DFT results

[HSE06 on r2SCAN geometries] amorphous InGaZnO4 generated with a cooling rate of 270 K/ps, H atom (of a hydroxyl; nearest O at 0.966 and 2.62 Å; its O has Zn at 2.05 Å (which has 4 O), In at 2.22 Å (5 O), In at 2.25 Å (6 O)) at interstitial H (charge +1; as a hydroxyl; nearest metals Zn at 2.5 Å, In at 2.8 Å, In at 2.8 Å, Ga at 3.0 Å and In at 3.1 Å) (remark: such values missed their lab check, which had only other elements; a learned potential made the glass): nuclear quadrupole coupling constant C_Q of ²H = 0.303 MHz, quadrupole asymmetry parameter η = 0.02